formula, symmetry, system, theory, result
LaAuPd2, R3m, -, DFT-PBEsol, lowest optical phonon at the zone centre (negative if imaginary) 33.62 cm⁻¹
Ga5PAs2Sb2, Imm2, -, PET-OMat-S (machine-learned potential), formation energy -0.23 eV per atom
AlB2, P6/mmm, -, MN12-L, calculated band gap 0.00 eV
Zn4SSe3, I-42m, -1% uniaxial strain along [001], DFT (r2SCAN), lattice constant a 5.617 Å; lattice constant c 11.07 Å; density 5.042 g/cm³; mean distance to the nearest neighbour 2.384 Å; shortest distance from Se to its first shell of neighbours 2.443 Å; longest distance from Se to its first shell of neighbours 2.455 Å